First-principles data

The etch step (*Ge)(*GeH)2GeH + N2O(g) → (*GeH)2GeH-O-*Ge + N2(g) (N2O inserting O into the Ge-Ge back bond) on H-Ge(110) surface with each top Ge atom singly terminated (in-plane cell area of 1.36 nm²) was studied in HSE06-D3(BJ)//r2SCAN+rVV10 with a ωB97M-V cluster correction (remark: r2SCAN+rVV10 missed its lab check on barriers), where its activation barrier relative to the adsorbed reactants equals 2.68 eV, its barrier height relative to the separated reactants equals 2.55 eV, its reverse activation energy relative to the adsorbed products equals 5.61 eV and its overall reaction barrier, taken as the greatest climb from any state to a later one on the energy profile including desorption equals 2.68 eV.
Within RPBE//rev-vdW-DF2, the reaction AlH3(N(CH3)3)* → AlH3* + N(CH3)3* on Mo(110) precovered with 5.3 Br per nm² (1.12 nm² cell) (remark: the layer rearranges into a higher form than its reference, and a lower one may exist; it may split as it lands; only an estimate, as no saddle converged) is found to have an ETS − EIS, with the adsorbed reactant as initial state of 1.28 eV.
Within r2SCAN+rVV10, the etch step *NH + HCl(g) → Cl (on 2 Mo) + *NH-H (HCl splitting its H-Cl bond; once the site has reacted with 1 HCl) on Mo₂N(001) (β phase, bare surface) (cell area 1.44 nm²) (remark: r2SCAN+rVV10's magnetism here may be an artefact; the saddle covers only a later part of the step; the surface is metastable, as it has a lower form) is found to have a r(N-H) at the TS, bond formed of 1.34 angstrom, a r(Cl-H) at the TS, bond broken of 5.81 angstrom and a lower bound on the imaginary-mode wavenumber of the transition state of 1056 1/cm.
Within PW6B95-D3(BJ)//ωB97X-D3(BJ), the gas-phase protolysis Al(CH3)3 + HBr → Al(CH3)2Br + CH4 is found to have a molar reaction enthalpy ΔrH at T = 298 K of -176.8 kJ/mol.
Within r²SCAN, vacancy-mediated migration of Al in IrSi in Pnma, no. 62 (Si-substitutional, in a pair with V_Si, axes chosen so that c > a > b, rich limits at Δμi = 0 or zero vacancy formation energy, whichever is reached first, without other compounds) (remark: this method missed its lab check; diffusion in real samples may be far faster) is found to have an activation energy for diffusion including vacancy formation in the iridium-rich limit of 3.09 eV and an activation energy for diffusion including vacancy formation in the silicon-rich limit of 4.55 eV.
Within r2SCAN+rVV10, the reaction ZnEt* → Zn* + Et* (further dissociation; following ZnEt2 → ZnEt* + Et*; the grafted Zn is bonded to one O of the surface) on bare monoclinic ZrO2(-111) (1.33 nm² cell) is found to have a d_C-Zr (new bond, final state) of 2.39 angstrom and a d_Zn-O (new bond, final state) of 1.88 angstrom.
Within r2SCAN+rVV10, the reaction Si-H* + AlMe3 → Si-AlMe2* + CH4 (ligand exchange on a hydrogen-ended surface) on Si(110), with one H on each top Si atom (1.25 nm² cell) (remark: not checked against measurements) is found to have an energy barrier relative to the adsorbed reactants of 1.06 eV, an ETS relative to the separated reactants of 0.60 eV, a reverse activation energy relative to the adsorbed products of 1.40 eV and an overall barrier for reaction and desorption, taken as the largest uphill energy difference from any earlier to any later state of 1.06 eV.
Within r2SCAN+rVV10, paired Gd_Hf and V_O at the 180° DW on (100) in o-Hf₀.₅Zr₀.₅O₂ (Pca2_1) (tetragonal pattern switched across the wall, aligned polar layers, cations layer-ordered with planes alternating along c, charge state +1, defect positions (0, 0, 0) and (0.25, -0.25, 0.25) relative to the non-polar parent cell, O site of coordination 3, one defect per 51 Å² of wall, oxygen moving across the cation plane as the wall steps) (remark: not checked against measurements; the wall slides freely from some places; a well on the path isn't counted; uncorrected for its images' field, which can attract the wall) is found to have a highest overall energy barrier for domain-wall motion past the defect in the easier direction of 1.439 eV and an overall barrier to wall passage through the defect, higher-barrier direction of 1.469 eV.
atomic oxygen adsorbed on ruthenium (10-15) with oxygen preadsorbed at 8.9 atoms/nm² (A = 1.69 nm²) was studied in rev-vdW-DF2 (remark: this method missed its lab check on clean surfaces; the layer rearranges into a lower form than its reference; the search may have missed a lower arrangement of the layer; the clean surface's cell may differ in width), where its adsorption energy difference from the bare surface (positive if weaker) equals 1.09 eV.
Within RPBE on rescaled r2SCAN geometries, an unsupported 1.32-nm-thick nanosheet with (0001) faces, made of NbSi₂ in P6₂22, no. 180 (thickness of 6 atomic planes) (remark: not checked against measurements) is found to have an excess energy with respect to bulk at 0 K of 0.296 eV per atom and an excess energy normalized by the nominal surface area at 0 K of 2.10 J m-2.
O-vacancy defect near the interface of an amorphous Al₂O₃ film on amorphous SiO₂ (0.5 Å into the a-Al₂O₃ from interface 2) was studied in r²SCAN (remark: one site in one model; shallow levels aren't counted; includes a wider rearrangement of the stack; a lower structure may be missing), where its stable charge state at the VBM of amorphous Al₂O₃ equals 2 e.
a 5-atom Cu cluster on clean Si₀.₅Ge₀.₅(100), p(2×2)-reconstructed with buckled dimers (best structure from the search, no reaction with the substrate) was studied in GGA-PBEsol (remark: the same calculation in r2SCAN+rVV10 missed its lab check; an atom lies within the surface; includes a change of depth between the clusters; rests on an intact structure that is metastable against reacting with the surface), where its E_(N−1) + E1 − EN (adsorbed clusters and isolated adatom) equals 0.69 eV and its fragmentation energy into adsorbed clusters of 3 and 2 atoms equals 0.69 eV.
Within r2SCAN+rVV10, a bilayer of BiTeCl (Te-Bi-Cl from the bottom) sliding from AbC AcB to AbC BaC stacking (stacking written from the bottom layer up, anion sites capitalized) is found to have a fixed lattice constant (a = a_monolayer) of 4.247 angstrom.
Within r2SCAN with HSE06 band edges + a polaron self-interaction correction, a Ca substitutional on Y in β-YF₃ (remark: the host's gap may be too narrow; this method missed its lab check) is found to have a (0/-) level relative to the valence band maximum of 2.19 eV and a (0/-) level's depth below the conduction band minimum of 8.07 eV.
Within HSE06 ΔSCF on r2SCAN+rVV10 geometries, a Si atom (in SiH3; bonded to 3 H, and to O of the surface) of the adsorbed product of the step SiH3(NiPr2) → SiH3* + NiPr2* on bare r-TiO₂(110) (rutile phase) (0.87 nm⁻² coverage) (remark: not checked against measurements; the product may have lower forms) is found to have a Si 2p3/2 CLS (reference: Si bonded to 3 H and N in SiH₃(NiPr₂) gas) of 0.78 eV.
A H–Cl defect pair (Hᵢ–Cl_C) in 4H-SiC (at a hexagonal (h) C lattice site, total spin moment 1 μB in the +1 charge state and 0 μB in the 0 charge state, a metastable rather than ground state in the +1 charge state) was studied in HSE06 (remark: such values missed their lab check), where its FWHM at 0 K of the luminescence from hole capture by a centre of charge 0 equals 0.46 eV.
Within r2SCAN with semicore states, a Ga atom (bonded to 4 O at 1.88 to 1.90 Å) in amorphous In-Ga-O with In:Ga = 1:5 (defect-free quenched configuration #5) (remark: such values missed their lab check; a learned potential made the glass) is found to have a ⁷¹Ga quadrupole coupling constant (C_Q) of -18.5 MHz.
Ti substituting for Ga at the As core of a 30° Shockley partial in GaAs in F-43m, no. 216 (Burgers vector 1/6⟨112⟩, line along ⟨110⟩, glide plane (111), core structure: glide set, with its core atoms paired along the line, one defect per 16.0 Å of line) was studied in r²SCAN (remark: not checked against measurements; includes the potential of a charged line, which depends on the cell), where its charge transition level ε(0/-1) at the dislocation core, relative to the bulk VBM equals 0.13 eV.
Within r²SCAN, a Zn–Si defect pair (Zn_Al–Si_Al) in wurtzite AlN in P6₃mc, no. 186 (charge +1, C1 symmetry, atom: the defect's Si, with 4 N as neighbours) is found to have a single-atom spring constant k_max along the stiffest direction with all other atoms clamped of 34.0 eV/Å², a middle eigenvalue of the on-site force-constant matrix with all other atoms held fixed of 30.9 eV/Å² and an on-site force constant along the softest direction (all other atoms fixed) of 29.4 eV/Å².
Within rev-vdW-DF2, SiF₂N(CH₃)₂ on the Si/Ti-terminated C54 TiSi₂(131) surface (a < b < c setting) is found to have an adsorbate net charge from Bader charge analysis of -0.45 e, a change in work function due to adsorption of one adsorbate per 1.11 nm² of -0.11 eV and a highest harmonic wavenumber of the adsorbate of 3016 1/cm.
the reaction Al(CH3CH(CH2)CH3)2(Me-amd)* → Al(CH3CH(CH2)CH3)2* + Me-amd* on Al/Cu-terminated η2-CuAl(001) (axes b < c < a) (Me-amd: N,N'-dimethylacetamidinate) was studied in optB88-vdW//rev-vdW-DF2 (remark: the same calculation in rev-vdW-DF2 missed its lab check; no saddle, as the path falls straight to the products), where its energy barrier of the proposed pathway from the adsorbed reactant equals 0.04 eV and its highest energy on the proposed pathway, relative to the vapor-phase reactant equals -2.23 eV.
Within ωB97M-V//ωB97X-D3(BJ), gaseous Cu(MeCp)2 (name: bis(methylcyclopentadienyl)copper) (remark: a ground state's spin is unsure; spin-contaminated) is found to have a cation relaxation energy (E_relaxed − E_neutral geometry) of -0.41 eV.
Sn hopping between interstitial positions in MgO in Fm-3m, no. 225 (path: the lowest for long-range travel, charge +4) was studied in r²SCAN (remark: not checked against measurements), where its energy barrier to migration with the cell volume changed hydrostatically by -1.5% equals 3.513 eV, its energy barrier to migration with the cell volume changed hydrostatically by +1.5% equals 3.224 eV, its lowest migration barrier over all orientations under -2% biaxial strain in the (001) plane equals 3.282 eV, its lowest migration barrier over all orientations under +2% biaxial strain in the (001) plane equals 2.573 eV, its activation energy for migration in the most favorable orientation, uniaxially stressed along [110] to -1% strain equals 3.339 eV and its activation energy for migration in the most favorable orientation, uniaxially stressed along [110] to +1% strain equals 3.100 eV.
The reaction H* + H* → H2(g) (recombinative desorption) at facing atoms of two dimer rows (Ge-H and Sn-H) on Ge(001)-2x1:H (surface supercell of 2.56 nm²) was studied in r2SCAN+rVV10 (remark: this method missed its lab check on barriers), where its activation barrier equals 1.68 eV and its reverse activation energy from the adsorbed products equals 0.37 eV.
Within ωB97M-V//ωB97X-D3(BJ), gaseous Zr(SiH3)(NMe2)3 (name: tris(dimethylamido)(silyl)zirconium) is found to have a cation relaxation energy (E_relaxed − E_neutral geometry) of -0.80 eV.
Ni(iPr-dad)2 adsorbed on Ni/Si-terminated NiSi(111) precovered with 3.9 Cl per nm² (1.54 nm² cell, iPr-dad: 1,4-diisopropyl-1,4-diazabutadiene) was studied in r2SCAN+rVV10//rev-vdW-DF2 (remark: the same calculation in rev-vdW-DF2 missed its lab check on clean surfaces; includes a transfer of charge that depends on the cell, and is probably overstated; the search may have missed a lower arrangement of the layer), where its adsorption energy E_ads (negative = bound) equals -1.49 eV.
Within PBEsol at r2SCAN's lattice, N on O's site next to Si on Y's site in cubic Y2O3 in Ia-3 (charge 0, C1 symmetry) is found to have a N-Si bond distance at the defect site of 1.752 angstrom and a mean Si–O distance (defect Si to 3 O neighbours) of 1.739 angstrom.
Within r2SCAN+rVV10, the In monomer at an A step (square microfacet) on Pd(111) (remark: the slab's magnetism may be an artefact) is found to have an adsorption energy difference between the foot of the step and the terrace (step minus terrace, negative if the step is favored) of -0.808 eV.
Within PBEsol in Quantum ESPRESSO on r2SCAN+rVV10 geometries, a Pca21 HfO₂(001) capacitor with VO₂-terminated SrVO₃(001) electrodes under short-circuit boundary conditions (thickness 8 cation planes, electrode cubic perovskite SrVO₃ matched to the film lattice, ideal abrupt monodomain model, polarization measured from the cubic fluorite reference) (remark: not checked against measurements; the electrode is strained by up to 7.2%; an electrode reconstructed; sensitive to spin) is found to have an out-of-plane electric field in the film (negative when opposite to the polarization) of 4.8 MV/cm.
The reaction O-H* + (O)2MoF4* → (O)3MoF3* + HF (later ligand exchange; following O-H* + MoF6 → O-MoF5* + HF and then O-H* + O-MoF5* → (O)2MoF4* + HF; the grafted Mo is bonded to two O and one OH of the surface) on (0001)-oriented α-Al₂O₃ with a hydroxylated surface, 15.3 bridge-bonded OH per nm² (surface supercell of 1.37 nm²) was studied in HSE06-D3(BJ)//r2SCAN+rVV10 (remark: r2SCAN+rVV10 missed its lab check on barriers; the path ends above the lowest product, and the step's own rise may be far lower), where its energetic span of the reaction path, desorption included (largest rise from any state to a later one) equals 0.82 eV.
In on Ru's site in amorphous Ru72B28 (mean over sites) was studied in RPBE on r2SCAN geometries (remark: the same calculation in r2SCAN missed its lab check; a learned potential made the glass; some hops differ from the host atom's; only 1 site gave a value; sites were chosen for an easy hop of the host's atom), where its ΔQ relative to Ru self-diffusion (ΔEm − Eb, vacancy mechanism, Eb > 0 for attraction) equals -1.44 eV.
Within optB88-vdW on rev-vdW-DF2 geometries, an ordered monolayer of the carboxylic acid C7HF5O2 (R-COOH → RCOO* + H*, R = pentafluorophenyl, H* on a surface anion) on uncoated rutile-phase SnO₂(110) (molecules packed at 3.11 per nm², 2 to a cell) (remark: this kind of calculation missed its lab check; sensitive to the slab's thickness; such changes were mostly too negative) is found to have a coating-induced vacuum level shift without band bending of -0.63 eV.